At the r²SCAN+D3(BJ) level, As substituting for Nb in Nb3Se4 (space group P63/m) (1 in 12) shows a density of states within about 0.4 eV of the Fermi energy of 0.410 states/eV per atom. According to r2SCAN meta-GGA, Na substituting for Nb in NbCo2 (space group Fd-3m) (1 in 8) has a density of states within about 0.4 eV of the Fermi energy of 1.057 states/eV per atom, a spin polarisation near the Fermi level of -14.04 % and a maximum site-projected spin moment of 1.701 Bohr magnetons. According to vdW-DF3-opt2, a neutral C interstitial in Ru$_3$Si$_2$Ta (space group P4/mmm) (24-atom cell) has a density of states within about 0.4 eV of the Fermi energy of 0.369 states/eV per atom. According to MS1, AlGaZr (space group Pnma) has a density of states within about 0.4 eV of the Fermi energy of 0.283 states/eV per atom. According to HSE06 hybrid DFT, Mg14CuAl (space group P-6m2) has a density of states within about 0.4 eV of the Fermi energy of 0.288 states/eV per atom. According to DFT-LDA, C substituting for B in B$_3$Mo (space group R$\bar{3}$m) (1 in 24) has a density of states within about 0.4 eV of the Fermi energy of 0.169 states/eV per atom. According to SOGGA, a neutral La vacancy (16-fold site) in La$_2$Pd$_5$Zn$_2$ (space group P4/mmm) (36-atom cell) has a density of states within about 0.4 eV of the Fermi energy of 0.381 states/eV per atom. At the r2SCAN meta-GGA level, a neutral native Pd interstitial in AuBa$_2$Pd$_3$Sn$_4$ (space group P$\bar{4}$m2) (30-atom cell) shows a density of states within about 0.4 eV of the Fermi energy of 0.477 states/eV per atom. According to r²SCAN+SOC, a neutral H interstitial in WTiSn2S8 (space group C2/m) (24-atom cell) has a density of states within about 0.4 eV of the Fermi energy of 0.351 states/eV per atom. At the DFT (PBEsol) level, neutral Ag on the Si site in AgSiSr (space group P6$_3$/mmc) (24-atom cell) shows a density of states within about 0.4 eV of the Fermi energy of 0.589 states/eV per atom. According to DFT (PBEsol), Ge substituting for Bi (site 2 of 2) in rhombohedral BaBiO$_3$ (space group R$\bar{3}$) (1 in 6) has a density of states within about 0.4 eV of the Fermi energy of 0.114 states/eV per atom. According to r2SCAN meta-GGA, Rh$_2$TaZn (space group I4/mmm) has a density of states within about 0.4 eV of the Fermi energy of 0.306 states/eV per atom. At the DFT-LDA level, a neutral Rh vacancy in AuRh$_2$Y$_5$ (space group Fmmm) (32-atom cell) shows a density of states within about 0.4 eV of the Fermi energy of 1.008 states/eV per atom. At the r2SCAN meta-GGA level, a neutral W vacancy in W3Ge (space group Pm-3n) (32-atom cell) shows a density of states within about 0.4 eV of the Fermi energy of 0.438 states/eV per atom. At the DFT (PBEsol) level, Mg substituting for Ag (site 2 of 3) in Ag$_5$Cu$_3$ (space group R$\bar{3}$m) (1 in 20) shows a density of states within about 0.4 eV of the Fermi energy of 0.279 states/eV per atom. At the HSE06 hybrid DFT level, Cu substituting for Rh in RhSi$_2$V$_5$ (space group P$\bar{4}$m2) (1 in 4) shows a density of states within about 0.4 eV of the Fermi energy of 0.505 states/eV per atom. At the DFT (PBEsol) level, Nb substituting for Si in Ta2Si (space group I4/mcm) (1 in 8) shows a density of states within about 0.4 eV of the Fermi energy of 0.738 states/eV per atom. According to r²SCAN+SOC, neutral P on the Cl site in Cl$_2$Cu$_4$La$_5$O$_4$P$_4$ (space group I4/mmm) (38-atom cell) (remark: doubtful: a missing or small moment may come from starting with too little spin, or none) has a density of states within about 0.4 eV of the Fermi energy of 0.376 states/eV per atom. At the DFT-LDA level, Sn substituting for Ge in Ni2Ge (space group P63/mmc) (1 in 12) shows a density of states within about 0.4 eV of the Fermi energy of 0.586 states/eV per atom. According to HSE06 hybrid DFT, P substituting for S in Ca2BiS (space group R-3m) (1 in 7) has a density of states within about 0.4 eV of the Fermi energy of 0.069 states/eV per atom. At the HSE06 hybrid DFT level, Ir substituting for Co (11-fold site) in Co3Ga4 (space group R-3m) (1 in 12) shows a density of states within about 0.4 eV of the Fermi energy of 0.445 states/eV per atom. According to LAK, a neutral Si-on-Mg antisite (site 2 of 2) in Mg2YSi2 (space group P4/mmm) (30-atom cell) has a density of states within about 0.4 eV of the Fermi energy of 0.337 states/eV per atom. At the r2SCAN meta-GGA level, a neutral Ga vacancy (5-fold site) in Ga$_7$Pt$_4$Sr$_3$ (space group P$\bar{1}$) (28-atom cell) shows a density of states within about 0.4 eV of the Fermi energy of 0.400 states/eV per atom. At the r2SCAN meta-GGA level, Pt substituting for Ir in RuIr (space group I41/amd) (1 in 16) shows a density of states within about 0.4 eV of the Fermi energy of 0.943 states/eV per atom. According to DFT (PBEsol), Al substituting for Mo in C$_4$MoNbSi$_2$ (space group P3m1) (1 in 4) has a density of states within about 0.4 eV of the Fermi energy of 0.424 states/eV per atom. According to HISS, AgMg$_4$Y$_5$ (space group P4/mmm) has a density of states within about 0.4 eV of the Fermi energy of 0.715 states/eV per atom. At the r2SCAN meta-GGA level, AlCoTa$_4$ (space group P4/mcc) shows a density of states within about 0.4 eV of the Fermi energy of 0.783 states/eV per atom. According to HSE06 hybrid DFT, a neutral H interstitial in Fe2TlS2 (space group I4/mmm) (25-atom cell) has a density of states within about 0.4 eV of the Fermi energy of 0.291 states/eV per atom. According to DFT (PBEsol), AuIrNb$_5$V (space group Pmm2) has a density of states within about 0.4 eV of the Fermi energy of 0.976 states/eV per atom, a Hill-averaged shear modulus G$_H$ of 92.07 GPa, a Hill Young's modulus E$_H$ of 242.5 GPa, a highest Gamma-point phonon wavenumber of the calculated cell of 292.4 cm⁻¹, a V$_6$IrAu–Nb$_6$IrAu mixing energy (Pm$\bar{3}$ endmembers as reference) of 27.69 meV atom⁻¹ and a Voigt-Reuss-Hill Poisson ratio ν$_{VRH}$ of 0.317. At the r2SCAN meta-GGA level, a neutral Se vacancy (site 1 of 2) in Pd3NiSe6 (space group R3) (30-atom cell) shows a density of states within about 0.4 eV of the Fermi energy of 0.536 states/eV per atom. At the BEEF-vdW level, AuCuIn$_6$La$_2$ (space group Amm2) shows a density of states within about 0.4 eV of the Fermi energy of 0.435 states/eV per atom and a LaCuIn$_3$–LaAuIn$_3$ mixing energy (I4mm endmembers as reference) of 3.619 meV atom⁻¹. According to BEEF-vdW, N$_4$Ta$_3$Ti$_5$ (space group P4mm) has a density of states within about 0.4 eV of the Fermi energy of 0.729 states/eV per atom.